We ran rev-vdW-DF2 on Sc(Me-amd)Cp2 adsorbed on Al/Sc-terminated Al3Sc(111) precovered with 2.0 (Cp) per nm² (2.03 nm² cell, Me-amd: N,N'-dimethylacetamidinate) and found that its Bader charge on the adsorbate (net) is -0.07 e, its adsorption-induced work function change is -0.30 eV and its highest-frequency harmonic mode of the adsorbate is 3149 cm^-1. When gaseous AsMe2(SiMe3) (name: dimethyl(trimethylsilyl)arsine) is calculated with G0W0@ωB97X-D3(BJ)//ωB97X-D3(BJ), the binding energy of the occupied level numbered 1 from the HOMO, degenerate sets counted once is 8.2 eV, the binding energy of the occupied level numbered 2 from the HOMO, degenerate sets counted once is 9.8 eV, the binding energy of the occupied level numbered 3 from the HOMO, degenerate sets counted once is 10.8 eV, the binding energy of the occupied level numbered 4 from the HOMO, degenerate sets counted once is 11.1 eV, the binding energy of the occupied level numbered 5 from the HOMO, degenerate sets counted once is 11.3 eV and the binding energy of the occupied level numbered 6 from the HOMO, degenerate sets counted once is 13.6 eV. When interstitial H in CaF2 [Fm-3m] (net spin 1 μB at charge 0 and 0 μB at charge -1) is calculated with DD-r2SCAN (remark: one charge is never the lowest (negative U); such values missed their lab check), the Franck–Condon shift d_FC in charge state 0, from the geometry of charge state -1 is 2.23 eV, the Huang–Rhys factor in charge state 0, starting from the geometry of charge state -1 is 49, the effective mode energy in charge state 0, one-dimensional 0/-1 configuration coordinate is 42 meV, the Franck–Condon shift d_FC in charge state -1, from the geometry of charge state 0 is 2.23 eV, the Huang–Rhys factor in charge state -1, starting from the geometry of charge state 0 is 48 and the effective mode energy in charge state -1, one-dimensional 0/-1 configuration coordinate is 43 meV. When an O atom (bonded to 2 In and 2 Zn; to 2 In and 3 Zn without the defect; 3.80 Å from the defect) at interstitial H (charge -1; as H on metal; nearest metals Zn at 1.7 Å, In at 1.9 Å, Zn at 2.9 Å, Zn at 3.3 Å and Zn at 3.4 Å) in amorphous In-Zn mixed oxide with a molar In-to-Zn ratio of 1:1 is calculated with DFT (r2SCAN) (remark: not checked against measurements; a learned potential made the glass; usually not the lowest form at this charge; includes a lasting rearrangement of the glass; without the cell's charged background, about 0.2 eV higher per unit of positive charge; with the core hole its sign may differ), the O 1s binding energy shift in the initial-state approximation, relative to the O mean in the pristine film is 0.16 eV and the defect-induced initial-state shift in the O 1s binding energy of the same atom is 0.12 eV. We ran rev-vdW-DF2 on the band of the bend of OH bonded to two Zn (the lower in wavenumber of 2 such; one mode per cell) at the reacting site after the step O-H* + Si(OEt)4 → O-Si(OEt)3* + EtOH on amorphous InGaZnO4 with 6.9 OH per nm² (1.2 nm² cell) (remark: not checked against measurements; one small patch, and a learned potential made the glass; the product may have lower forms) and found that its out-of-plane IR intensity per cell is 2.4 km/mol. We ran DD-r2SCAN on a defect pair of an oxygen self-interstitial and hydrogen in an interstitial position in m-HfO2 (spin magnetic moments of 1 and 0 μB in charge states -2 and -3, respectively, metastable in charge state -3) (remark: one charge is never the lowest (negative U); the pair isn't bound at some charges; from an extrapolated curve; such values missed their lab check) and found that its Franck–Condon shift d_FC in charge state -3, from the geometry of charge state -2 is 3.79 eV. When the SiH3–H bond-breaking step SiH4* → SiH3* + H* on Si-terminated t-MoSi2(112) with 2.4 (CH3)3CN nm⁻² preadsorbed (in-plane cell area 1.65 nm²) is calculated with RPBE//rev-vdW-DF2 (remark: not checked against measurements), the reaction energy with each species adsorbed separately is -0.39 eV. We ran B3LYP-D4/C-PCM with 12 explicit outer waters on the [Ba(NO3)(OH)(H2O)7] species in an aqueous medium (roughly tricapped trigonal prismatic, singlet, ligand bound by 1 O; ligand, in any protonation state: nitrate) and found that its mean length of the bonds between Ba and ligand O is 2.802 Å, its d_avg(Ba–OH₂) is 2.864 Å, its average Ba–O distance to the hydroxo ligands is 3.386 Å, its number of hydrogen bonds donated to outer-sphere water molecules is 8 and its hydrogen-bond number N_HB (donor: outer waters, acceptor: solute) is 7.